r2SCAN predicts that an In atom (bonded to 6 O; 3.23 Å from the defect) at interstitial H (charge -1; as H on metal; nearest metals Zn at 1.6 Å, Zn at 1.7 Å, In at 3.2 Å, In at 3.2 Å and Ga at 3.3 Å) in InGaZnO4 with an amorphous structure (remark: such values missed their lab check, which had only other elements; a learned potential made the glass; usually not the lowest form at this charge) has a ¹¹⁵In C_Q of 323 MHz and an EFG tensor asymmetry of 0.85.